Computed values

Q: What does r2SCAN ΔSCF give for the O atom (of those within 4 Å) whose 1s level changes most at an O vacancy holding one H (charge +1) in InGaZnO4 in a low-density amorphous state at 5.53 g/cm³ (remark: not checked against measurements; a learned potential made the glass; without the cell's charged background, about 0.2 eV higher per unit of positive charge; some sites aren't minima in HSE06; some sites include a lasting rearrangement of the glass)?
A: The O 1s XPS binding-energy shift from the element's mean in the defect-free film (24-site average) is 0.16 eV, the minimum ΔEB(O 1s) over 24 sites, referenced to the mean for O in the defect-free film is -0.81 eV, the highest of 24 site-resolved oxygen 1s binding-energy shifts, with the oxygen mean in the defect-free film taken as zero is 1.38 eV, the O 1s core-level binding energy shift relative to the O average in the defect-free film, averaged over the 4 sites bonded to 3 In and 1 Zn is -0.05 eV and the O 1s BE shift vs. the defect-free film's O mean (average of the 5 sites with 1 In, 1 Ga, and 1 Zn nearest neighbors) is -0.03 eV.